DFT results

With r2SCAN, we obtain for a hafnium–carbon defect pair (HfSi–CSi) in beta-Si<sub>3</sub>N<sub>4</sub> (charge state -2) (remark: such values missed their lab check) an initial-state N 1s core-level shift ΔE<sub>B</sub> with respect to the perfect crystal for the atom at 3.6 Å from the defect centre of -1.38 eV, an initial-state Si 2p core-level shift ΔE<sub>B</sub> with respect to the perfect crystal for the atom at 3.7 Å from the defect centre of -1.72 eV, an initial-state N 1s core-level shift ΔE<sub>B</sub> with respect to the perfect crystal for the atom at 3.9 Å from the defect centre of -0.91 eV and an initial-state N 1s core-level shift ΔE<sub>B</sub> with respect to the perfect crystal for the atom at 4.1 Å from the defect centre of -0.99 eV.